Crystal & Symmetry & Method & Result \\
\hline
Zr3NbAl2C2 & P3m1 & r²SCAN & mean interband ε2 from 800 to 2500 nm 28 \\
Tl$_3$SeBr & C2/m & r2SCAN+rVV10 & hole mass (at 3° from the normal to the bc plane) 0.31 m_e; hole mass (along b) 0.32 m_e; hole mass (at 3° from c) 0.64 m_e \\
CoMnSc2O6 & P21/c & r2SCAN+U & elastic constant (C11) 333 GPa; elastic constant (C12) 149 GPa; elastic constant (C13) 123 GPa; elastic constant (C22) 414 GPa; elastic constant (C23) 155 GPa; elastic constant (C33) 202 GPa \\
Ti$_4$Zn$_3$ intermetallic & P6/mmm & r²SCAN & magnetisation 0.11 T; spin polarisation at Fermi level -10 % \\
Ca2Ni3PtSi4 & P-4m2 & r²SCAN & states at the Fermi level per eV per atom of its element (Ca 3d) 0.34; states at the Fermi level per eV per atom of its element (Ni 3d) 0.52; states at the Fermi level per eV per atom of its element (Pt 5d) 0.41; states at the Fermi level per eV per atom of its element (Si 3p) 0.38 \\
Mg2Pd3Bi2 & R3m & r²SCAN & absorption of a small sphere in water (400 to 700 nm) 15 μm²/μm³; absorption of a small sphere in water (700 to 1350 nm) 9.8 μm²/μm³ \\
PuIBrCl & Imm2 & r2SCAN+rVV10 & energy above hull 64 meV/atom; cohesive energy 3.88 eV/atom; density 5.50 g/cm³; formation energy with spin-orbit coupling -1.862 eV/atom \\
manganese neptunium chloride (MnNpCl$_5$) & C2/c & r2SCAN+U+rVV10 & effective density of valence states at 300 K 4.2e+20 per cm³; distance to the next valence band of its spin 0.05 eV; distance to the valence top of the other spin 2.19 eV \\
Ca$_8$ZnAl$_2$ intermetallic & C2/m & r²SCAN & elastic constant (C44) 27.3 GPa; elastic constant (C55) 11.3 GPa; elastic constant (C66) 24.1 GPa; elastic constant (C15) -4.6 GPa; elastic constant (C25) 0.5 GPa; elastic constant (C35) 0.6 GPa \\
Sc$_6$FeIn$_2$ intermetallic & P$\bar{6}$2m & r²SCAN & bulk modulus 68 GPa \\
strontium silver hafnium sulfide (Sr$_2$AgHfS$_5$) & Cmc2$_1$ & r²SCAN & states at the Fermi level 0.31 per eV per atom \\
rubidium potassium cerium fluoride (RbKCeF$_6$) & P$\bar{3}$1c & r²SCAN & formation energy -3.6 eV per atom \\
Er$_2$FeGa$_8$ intermetallic & P4/mmm & r²SCAN & bulk modulus 81 GPa \\
ZrGeF$_6$ & Cmme & r2SCAN+rVV10 & electron mass (along b) 4.4 m_e; electron mass (along a) 7.0 m_e; electron mass (along c) 14 m_e \\
Ra(H$_2$S)(SH)$_2$ & Pmc2$_1$ & r2SCAN+rVV10 & electron mass (along c) 0.44 m_e; electron mass (along a) 0.50 m_e; electron mass (along b) 0.82 m_e \\
calcium platinum aluminum germanide (Ca$_3$PtAl$_3$Ge$_2$) & P$\bar{6}$2m & r²SCAN & states at Fermi level with spin-orbit coupling 0.32 per eV per atom \\